clean TiN(100) surface, reaction [C4H9S]* + Ru(EtCp)(NC4H4) → EtCp* + [C4H9S]Ru(NC4H4) (Ru(EtCp)(NC4H4) = (ethylcyclopentadienyl)(pyrrolyl)ruthenium) at a full inhibitor layer of butanethiol (bound by BuSH → C4H9S* + ½ H2; 5.6 per nm²), 1.78 nm² surface unit cell; r2SCAN+rVV10 (remark: not checked against measurements; from a constrained structure, not a true saddle; its electronic state is in doubt; the reference layer relaxed to a lower form); E_TS − E_IS, with the adsorbed state as initial state (IS): 8.49 eV
clean Ir(111), reaction [C4H9S]* + MoO2Cl2 → Cl* + [C4H9S]MoO2Cl at a full inhibitor layer of butanethiol (bound by BuSH → C4H9S* + ½ H2; 5.7 per nm²), 1.59 nm² surface unit cell, gas-phase pressure of 10 Pa; transition-state theory on optB88-vdW//r2SCAN+rVV10 (remark: not checked against measurements; from a constrained structure, not a true saddle; the top may be a constrained point on the way into the layer; with estimated vibrations); activation energy of the reaction from the adsorbed state, from the local Arrhenius slope at 400 °C: 2.59 eV; log10 of the rate constant from the adsorbed state in s⁻¹ at 400 °C: -7.2; log10 of the probability of reaction per gas-surface collision at 400 °C: -19.6
amorphous Si₃N₄ with 4.3×10¹⁴ cm⁻² NH₂ and 4.3×10¹⁴ cm⁻² NH, reaction N-H* + Ru(EtCp)2 → N-Ru(EtCp)* + EtCpH (Ru(EtCp)2 = bis(ethylcyclopentadienyl)ruthenium) at a full inhibitor layer of 1,2-ethanedithiol (bound by ethanedithiol + NH2* → C2H5S2* + NH3; 3.4 per nm²), less one molecule per cell,, 1.16 nm² surface unit cell; r2SCAN+rVV10 (remark: an unconfirmed saddle; one patch of a glass that a learned potential made; the reference layer relaxed to a lower form; the slab has a lower form); H–C distance of the forming or breaking bond in the activated complex: 1.40 Å; Ru–N distance of the forming or breaking bond in the activated complex: 2.37 Å; N–H distance of the forming or breaking bond in the activated complex: 1.33 Å; transition-state Ru···C separation, minimum of 5 reacting pairs: 2.35 Å; TS Ru–C distance (reacting, longest of 5): 3.70 Å
Si(100)-(2×1), with one H on each dimer atom, carrying the product of Ru(dmbd)(CO)3 → Ru(dmbd)(CO)2* + CO, H2 adsorbed, 1.18 nm² cell; rev-vdW-DF2//r2SCAN+rVV10 (remark: not checked against measurements); molecular adsorption energy (negative if bound): -0.08 eV
disordered RuO2 layer on Ru(0001), with 3.8 OH per nm² (a model of ruthenium's native oxide), reaction O-H* + MoO2Br2 → O-MoOBr2(OH)*, 1.57 nm² cell, gas at 10 Pa; transition-state theory on optB88-vdW//r2SCAN+rVV10 (remark: r2SCAN+rVV10 missed its lab check on sticking probabilities; a structure isn't fully relaxed; includes a change of the surface's moments; its electronic state is in doubt; one patch of a glass that a learned potential made; other bonds change too; the adsorbed molecule has a nearly broken bond; the product can fall back, so it assumes a further step that takes 1 s; with estimated vibrations); log10 of the net rate per site in s⁻¹ at 150 °C, for this reaction in the absence of competing ones: -9.5; log10 of the net rate per site in s⁻¹ at 250 °C, for this reaction in the absence of competing ones: -7.6; log10 of the net rate per site in s⁻¹ at 350 °C, for this reaction in the absence of competing ones: -6.4; log10 of the net rate per site in s⁻¹ at 450 °C, for this reaction in the absence of competing ones: -7.0
amorphous Ta2O5 with 4.7 OH per nm², carrying the product of Ru(PhEt)(Et-chd) → RuC8H12* + C8H10* (and then C8H10 leaves to the gas), reaction Ru(Et-chd)* + H2 → Ru(H2)* + Et-chd (with the co-reactant's H-H bond parted), 1.27 nm² cell; rev-vdW-DF2//r2SCAN+rVV10 (remark: not checked against measurements; a barrierless path may exist; a higher saddle may lie on the way; a lower path may exist; includes a rearrangement of the surface; one patch of a glass that a learned potential made; the precursor's own reaction is doubtful; the slab has a lower form); E_TS − E_IS, with the adsorbed state as initial state (IS): 1.47 eV
non-crystalline HfO₂ with 6.7 surface OH groups per square nanometer, reaction CoCp(CO)2 → Co(C5H5)(CO)* + CO (CoCp(CO)2 = dicarbonyl(cyclopentadienyl)cobalt), 1.19 nm² surface unit cell; r2SCAN+rVV10 (remark: this method missed its lab check on barriers; a higher saddle may lie on the way; one patch of a glass that a learned potential made; other bonds change too; the saddle may be that of another motion); E_TS − E_IS, with the adsorbed state as initial state (IS): 1.58 eV; apparent barrier (transition state vs. separated reactants): 0.56 eV
bare Cu(111), reaction Ru(EtCp)2 → C14H17Ru* + H* (by C-H scission; Ru(EtCp)2 = bis(ethylcyclopentadienyl)ruthenium) at a full inhibitor layer of isopropanol (bound by iPrOH → C3H7O* + ½ H2; 3.4 per nm²), 1.48 nm² cell; optB88-vdW//r2SCAN+rVV10 (remark: not checked against measurements; the inhibitors move aside, over an unknown barrier); apparent barrier (transition state vs. separated reactants): 1.37 eV; E_TS − E_IS, with the adsorbed state as initial state (IS): 2.16 eV; change in transition-state energy due to the inhibitor (inhibited − uninhibited, most favorable site on each): 1.19 eV; ΔE_rxn (separated reactants → adsorbed products): 0.73 eV
wurtzite-type CoO(0001) surface with a bridging OH coverage of 5.7 nm⁻² (model of the native oxide of Co), reaction C2H5O* → C2H4O + H* at a full inhibitor layer of ethanol (bound by EtOH + OH* → C2H5O* + H2O; 5.7 per nm²), 1.40 nm² surface unit cell; transition-state theory on rev-vdW-DF2//r2SCAN+rVV10 (remark: r2SCAN+rVV10 missed its lab check on layers' densities and losses; an unconfirmed saddle; the saddle may be that of another motion; this method nearly closes the oxide's gap; with estimated vibrations); Arrhenius parameter E_a for the forward rate constant at 250 °C: 1.07 eV; log10 of the forward rate constant in s⁻¹ at 250 °C: 3.2; base-10 logarithm of the reverse rate coefficient in s⁻¹ at 250 °C: 10.2
Si₀.₅Ge₀.₅(100)-2×1 surface with one hydrogen atom bonded to each end of every dimer, MoOCl4 adsorbed, 1.22 nm² surface unit cell; transition-state theory on optB88-vdW//r2SCAN+rVV10 (remark: not checked against measurements; an electron probably moves on adsorption; one random arrangement of the alloy); Arrhenius desorption activation energy of the intact molecule at 250 °C: 0.93 eV; common logarithm of k_des in s⁻¹ for the molecularly adsorbed species leaving intact at 150 °C: 5.5; common logarithm of k_des in s⁻¹ for the molecularly adsorbed species leaving intact at 250 °C: 7.6; common logarithm of k_des in s⁻¹ for the molecularly adsorbed species leaving intact at 350 °C: 9.0; common logarithm of k_des in s⁻¹ for the molecularly adsorbed species leaving intact at 450 °C: 10.0
clean Mo(110), reaction C2H5* + H2 → C2H6 + H* at a full inhibitor layer of iodoethane (bound by EtI → C2H5* + I*; 2.6 per nm²), 1.54 nm² surface unit cell; optB88-vdW//r2SCAN+rVV10 (remark: r2SCAN+rVV10 missed its lab check on layers' densities and losses; a lower path may exist; the saddle may be that of another motion); E_TS − E_IS, with the adsorbed state as initial state (IS): 0.56 eV; apparent barrier (transition state vs. separated reactants): 0.48 eV; largest on-path barrier, referenced to a local minimum along the path: 1.33 eV
non-crystalline SiO₂ with 4.1 surface OH groups per square nanometer, reaction Mo(MeCp)(CO)2(NO) → Mo(MeCp)(CO)(NO)* + CO (Mo(MeCp)(CO)2(NO) = dicarbonyl(methylcyclopentadienyl)(nitrosyl)molybdenum) at a full inhibitor layer of acetic acid (bound by AcOH + OH* → C2H3O2* + H2O; 3.4 per nm²), 1.45 nm² surface unit cell; r2SCAN+rVV10 (remark: an unconfirmed saddle; one patch of a glass that a learned potential made; the slab has a lower form); Mo–O distance of the forming or breaking bond in the activated complex: 2.71 Å; Mo–C distance of the forming or breaking bond in the activated complex: 3.14 Å
clean distorted cubic-phase TaN(100), reaction Hf(NMe2)4 → Hf(NMe2)3* + NMe2* (Hf(NMe2)4 = tetrakis(dimethylamido)hafnium), 1.54 nm² surface unit cell; optB88-vdW//r2SCAN+rVV10 (remark: not checked against measurements; a structure isn't fully relaxed; its electronic state is in doubt; the ideal slab's distortion is peculiar to this cell); ΔE_rxn (separated reactants → adsorbed products): -3.87 eV
bare Co(0001), tris(acetylacetonato)ruthenium adsorbed, 1.47 nm² cell; optB88-vdW//r2SCAN+rVV10 (remark: not checked against measurements; crowded by its periodic images; the adsorbed molecule has a nearly broken bond); molecular adsorption energy (negative if bound): -2.35 eV
(0001)-oriented hexagonal La₂O₃ with a hydroxyl-terminated surface carrying 10.0 OH sites per nm², reaction O-H* + Hf(NMe2)4 → O-Hf(NMe2)3* + HNMe2 (Hf(NMe2)4 = tetrakis(dimethylamido)hafnium) at a full inhibitor layer of butanethiol (bound by BuSH + OH* → C4H9S* + H2O; 5.8 per nm²), less one molecule per cell,, 1.20 nm² surface unit cell, gas-phase pressure of 10 Pa; transition-state theory on ωB97M-V//r2SCAN+rVV10 (remark: not checked against measurements; from a constrained structure, not a true saddle; the slab has a lower form; the surface has many forms, and lower ones may exist; with estimated vibrations); log10 of the rate constant from the adsorbed state in s⁻¹ at 250 °C: -39.8
W(110), with half a layer of O in threefold hollows (2×1), reaction MoCl5 → MoCl4* + Cl* at a full inhibitor layer of (dimethylamino)trimethylsilane (bound by SiMe3(NMe2) → SiC3H9* + C2H6N*; 1.2 per nm²), 1.70 nm² cell, gas at 10 Pa; transition-state theory on r2SCAN+rVV10 (remark: not checked against measurements; the product can fall back, so it assumes a further step that takes 1 s; with estimated vibrations); log10 of the net rate per site in s⁻¹ at 250 °C, for this reaction in the absence of competing ones: 4.1; log10 of the net rate per site in s⁻¹ at 400 °C, for this reaction in the absence of competing ones: 4.0; log10 of the net rate per site in s⁻¹ at 550 °C, for this reaction in the absence of competing ones: 1.3
clean Ru(0001), reaction C6H18NSi2* + H2 → SiMe3(NHSiMe3) + H* at a full inhibitor layer of hexamethyldisilazane (bound by SiMe3(NHSiMe3) → Si2C6H18N* + ½ H2; 1.9 per nm²), 1.57 nm² surface unit cell, gas-phase pressure of 10 Pa; transition-state theory on r2SCAN+rVV10 (remark: this method missed its lab check on layers' densities and losses; a barrierless path may exist; a higher saddle may lie on the way; the loss may only thin the layer); log10 of the net rate per site in s⁻¹ at 150 °C, for this reaction in the absence of competing ones: -3.2; log10 of the net rate per site in s⁻¹ at 250 °C, for this reaction in the absence of competing ones: 0.4; log10 of the net rate per site in s⁻¹ at 350 °C, for this reaction in the absence of competing ones: 2.1; log10 of the net rate per site in s⁻¹ at 450 °C, for this reaction in the absence of competing ones: 2.5
clean (001) surface of C54-type TiSi₂, reaction C5H13O2Si* + H2O → C5H14O2Si + OH* at a full inhibitor layer of trimethoxy(propyl)silane (bound by Si(nPr)(OMe)3 → SiC5H13O2* + CH3O*; 1.3 per nm²), 1.57 nm² surface unit cell, gas-phase pressure of 10 Pa; transition-state theory on r2SCAN+rVV10 (remark: this method missed its lab check on layers' densities and losses; the slab has a lower form); activation energy of the reaction from the adsorbed state, from the local Arrhenius slope at 250 °C: 0.61 eV; log10 of the pre-exponential factor for the reaction from the adsorbed state in s⁻¹ at 250 °C: 12.3; log10 of the rate constant from the adsorbed state in s⁻¹ at 250 °C: 6.4; base-10 logarithm of the reverse rate coefficient in s⁻¹ at 250 °C: 5.6; Arrhenius activation energy for product desorption into the gas phase at 250 °C: 1.40 eV; log10 of the prefactor of desorption of the gaseous product in s⁻¹ at 250 °C: 20.7
SiC (4H polytype, (0001) surface, one H bound to each top Si), reaction Si-H* + RuO4 → Si-(RuO4·H)*, 0.98 nm² surface unit cell, gas-phase pressure of 10 Pa; transition-state theory on optB88-vdW//r2SCAN+rVV10 (remark: r2SCAN+rVV10 missed its lab check on sticking probabilities; on the hexagonally stacked one of this polytype's two terraces; with estimated vibrations); log10 of the net rate per site in s⁻¹ at 150 °C, for this reaction in the absence of competing ones: -1.0; log10 of the net rate per site in s⁻¹ at 250 °C, for this reaction in the absence of competing ones: -0.6; log10 of the net rate per site in s⁻¹ at 350 °C, for this reaction in the absence of competing ones: -0.3; log10 of the net rate per site in s⁻¹ at 450 °C, for this reaction in the absence of competing ones: 0.0
OH-terminated a-MoO₃ (4.1 OH/nm²) as a model for molybdenum native oxide, H2 adsorbed on a full inhibitor layer of butylphosphonic acid (bound by BuPO3H2 + OH* → PC4H10O3* + H2O; 3.4 per nm²), 1.46 nm² surface unit cell; transition-state theory on ωB97M-V//r2SCAN+rVV10 (remark: r2SCAN+rVV10 missed its lab check on layers' densities and losses; one patch of a glass that a learned potential made; the reference surface relaxed to a lower form); common logarithm of k_des in s⁻¹ for the molecularly adsorbed species leaving intact at 150 °C: 12.7; common logarithm of k_des in s⁻¹ for the molecularly adsorbed species leaving intact at 250 °C: 12.7; common logarithm of k_des in s⁻¹ for the molecularly adsorbed species leaving intact at 350 °C: 12.7; common logarithm of k_des in s⁻¹ for the molecularly adsorbed species leaving intact at 450 °C: 12.7
clean Pt(111), reaction C4H9S* + H2 → BuSH + H* at a full inhibitor layer of butanethiol (bound by BuSH → C4H9S* + ½ H2; 5.4 per nm²), 1.67 nm² surface unit cell, gas-phase pressure of 10 Pa; transition-state theory on optB88-vdW//r2SCAN+rVV10 (remark: r2SCAN+rVV10 missed its lab check on layers' densities and losses; a lower path may exist; the reference surface relaxed to a lower form); activation energy of the reaction from the adsorbed state, from the local Arrhenius slope at 250 °C: 0.83 eV; log10 of the rate constant from the adsorbed state in s⁻¹ at 250 °C: 1.2; base-10 logarithm of the reverse rate coefficient in s⁻¹ at 250 °C: 11.1; log10 of the probability of reaction per gas-surface collision at 250 °C: -10.0
clean Rh(111), reaction SiMe3(NMe2) → C5H14NSi* + H* (by C-H scission; SiMe3(NMe2) = (dimethylamino)trimethylsilane), 0.99 nm² surface unit cell; r2SCAN+rVV10 (remark: r2SCAN+rVV10's magnetism here may be an artefact); d_TS(C–H) of the bond cleaved in the reaction: 1.45 Å; lower bound on the imaginary frequency of the transition state: 803 cm^-1; zero-point correction to the TS energy referenced to the separated reactants: -0.14 eV
non-crystalline InGaZnO₄ with 6.9 surface OH groups per square nanometer, reaction O-H* + Ru(tmm)(CO)3 → O-Ru(CO)3(tmm·H)* (Ru(tmm)(CO)3 = tricarbonyl(trimethylenemethane)ruthenium) at a full inhibitor layer of aniline (bound by aniline + OH* → C6H6N* + H2O; 4.3 per nm²), 1.16 nm² surface unit cell, gas-phase pressure of 10 Pa; transition-state theory on optB88-vdW//r2SCAN+rVV10 (remark: not checked against measurements; from a constrained structure, not a true saddle; one patch of a glass that a learned potential made; the slab has a lower form; with estimated vibrations); activation energy of the reaction from the adsorbed state, from the local Arrhenius slope at 250 °C: 3.54 eV; log10 of the rate constant from the adsorbed state in s⁻¹ at 250 °C: -21.3; log10 of the probability of reaction per gas-surface collision at 250 °C: -32.9
bare Mo(110) versus amorphous HfO2 with 6.7 OH per nm², initial uptake of bis(ethylbenzene)molybdenum with no inhibitor, precursor at 10 Pa; transition-state theory on r2SCAN+rVV10 (no better than guessing on published processes) (remark: this method missed its lab check on sticking probabilities; first steps on ideal surfaces, not a film's selectivity; one patch of a glass that a learned potential made; the limits are for a further step that takes 1 s or no time; this approach missed its lab check on selectivity; uptake on HfO2 may be too low; uptake on Mo(110) may be too high); lower bound on the base-10 logarithm of the uptake rate on Mo(110) relative to HfO₂ at 150 °C: 0.0; lower bound on the base-10 logarithm of the uptake rate on Mo(110) relative to HfO₂ at 250 °C: 8.1; lower bound on the base-10 logarithm of the uptake rate on Mo(110) relative to HfO₂ at 350 °C: 7.7; upper estimate of log10 of the uptake rate on Mo(110) relative to HfO₂ at 150 °C: 9.5; upper estimate of log10 of the uptake rate on Mo(110) relative to HfO₂ at 250 °C: 11.4; upper estimate of log10 of the uptake rate on Mo(110) relative to HfO₂ at 350 °C: 12.3